[r²SCAN+rVV10, against HSE06's band edges] CdBeTe2 [I-42d], Sb on Te's site: depth of the impurity acceptor level above the top of the valence band = 0.65 eV, ionisation energy of the defect's deepest level with respect to the closer band edge = 0.65 eV
[r²SCAN+rVV10, against HSE06's band edges] Sr3PbSe4 [Cmmm], As on Se's site: depth of the impurity acceptor level above the top of the valence band = 0.84 eV, ionisation energy of the defect's deepest level with respect to the closer band edge = 0.84 eV
[a hydrogen-like model (on r²SCAN's band mass)] SrCu₂O₂ [I4₁/amd], substitutional rubidium on the strontium site (remark: a hydrogen-like estimate): depth of the impurity acceptor level above the top of the valence band = 0.10 eV, ionisation energy of the defect's deepest level with respect to the closer band edge = 0.10 eV
[r²SCAN+rVV10, against HSE06's band edges] zinc blende MgSe, substitutional lithium on the magnesium site: depth of the impurity acceptor level above the top of the valence band = 1.16 eV, ionisation energy of the defect's deepest level with respect to the closer band edge = 1.16 eV
[r²SCAN+rVV10, against HSE06's band edges] Zn₃(OH)₂S₂ [Fdd2], substitutional lithium on the zinc site: depth of the impurity acceptor level above the top of the valence band = 0.74 eV, ionisation energy of the defect's deepest level with respect to the closer band edge = 0.74 eV
[r²SCAN, against HSE06's band edges] Sr₂P₂Se₆ [P2₁/c], substitutional silicon on the phosphorus site: depth of the impurity acceptor level above the top of the valence band = 0.65 eV, ionisation energy of the defect's deepest level with respect to the closer band edge = 0.65 eV
[r²SCAN+rVV10, against HSE06's band edges] MgAl₃C₂N [P6₃/mmc], substitutional beryllium on the aluminum site: depth of the impurity acceptor level above the top of the valence band = 0.24 eV, ionisation energy of the defect's deepest level with respect to the closer band edge = 0.24 eV
[r²SCAN+rVV10, against HSE06's band edges] LiAl₅As₄Se₂ [Pmc2₁], substitutional germanium on the arsenic site: depth of the impurity acceptor level above the top of the valence band = 0.44 eV, ionisation energy of the defect's deepest level with respect to the closer band edge = 0.44 eV
[r²SCAN, against HSE06's band edges] In₂Al₂TeS₅ [P3₁], substitutional beryllium on the aluminum site: depth of the impurity acceptor level above the top of the valence band = 0.84 eV, ionisation energy of the defect's deepest level with respect to the closer band edge = 0.84 eV
[r²SCAN, against HSE06's band edges] BaO [P6₃/mmc], substitutional cesium on the barium site: depth of the impurity acceptor level above the top of the valence band = 0.61 eV, ionisation energy of the defect's deepest level with respect to the closer band edge = 0.61 eV
[r²SCAN+rVV10, against HSE06's band edges] ZnI₂ [P1], substitutional tellurium on the iodine site: depth of the impurity acceptor level above the top of the valence band = 0.79 eV, ionisation energy of the defect's deepest level with respect to the closer band edge = 0.79 eV
[r²SCAN+rVV10, against HSE06's band edges] MgZnBeTe₃ [P3₁], substitutional lithium on the beryllium site: depth of the impurity acceptor level above the top of the valence band = 0.33 eV, ionisation energy of the defect's deepest level with respect to the closer band edge = 0.33 eV
[a hydrogen-like model (on r²SCAN+rVV10's band mass)] AlSiCN [P3m1], substitutional beryllium on the aluminum site (remark: a hydrogen-like estimate): depth of the impurity acceptor level above the top of the valence band = 0.16 eV, ionisation energy of the defect's deepest level with respect to the closer band edge = 0.16 eV
[r²SCAN+rVV10, against HSE06's band edges] LiNdSe₂ [R-3m], substitutional arsenic on the selenium site (remark: 4f levels left out): depth of the impurity acceptor level above the top of the valence band = 0.76 eV, ionisation energy of the defect's deepest level with respect to the closer band edge = 0.76 eV
[a hydrogen-like model (on r²SCAN+rVV10's band mass)] Li₂NdCuOSeS [Pmmn], substitutional nitrogen on the oxygen site (remark: a hydrogen-like estimate; 4f levels left out): depth of the impurity acceptor level above the top of the valence band = 0.08 eV, ionisation energy of the defect's deepest level with respect to the closer band edge = 0.08 eV
[r²SCAN, against HSE06's band edges] Sr₃Sc₄O₉ [R3], substitutional magnesium on the scandium site: depth of the impurity acceptor level above the top of the valence band = 0.92 eV, ionisation energy of the defect's deepest level with respect to the closer band edge = 0.92 eV